Simulation summary

We ran r²SCAN+rVV10 on a free-standing (111) film of 2 cation layers cut from polar orthorhombic (Pca21) HfO2 (polar axis c, with 4 × (O replaced by 2 F) on each face per 45 Å² cell) (remark: not checked against measurements; it may have no barrier to the lower form; only metastable) and found that its layer-averaged cation Bader charge (cation layer 1, numbered from the positive face of the polarisation) is 2.72 e and its layer-averaged cation Bader charge (cation layer 2, numbered from the positive face of the polarisation) is 2.74 e.

When a freestanding anatase-phase (I41/amd) TiO2 nanosheet with (101) faces and 4 cation layers (2×1 cell, with 1 × (3 O replaced by 2 N) on each face per 39 Å² cell) is calculated with r²SCAN+rVV10 (remark: not checked against measurements), the average cation Bader charge in cation layer 1 from the surface (averaged over both surfaces) is 2.18 e and the average cation Bader charge in cation layer 2 from the surface (averaged over both surfaces) is 2.34 e.

When an unsupported (100) nanosheet comprising 8 cationic layers of t-Hf0.5Zr0.5O2 (P42/nmc) (indexed on a 3.6 × 3.6 × 5.2 Å cell, Hf and Zr in alternate planes, with 1 × (O replaced by 2 Cl) on each face per 37 Å² cell) is calculated with r²SCAN+rVV10 (remark: not checked against measurements), the average cation Bader charge in cation layer 1 from the surface (averaged over both surfaces) is 2.60 e, the average cation Bader charge in cation layer 2 from the surface (averaged over both surfaces) is 2.66 e, the average cation Bader charge in cation layer 3 from the surface (averaged over both surfaces) is 2.68 e and the average cation Bader charge in cation layer 4 from the surface (averaged over both surfaces) is 2.68 e.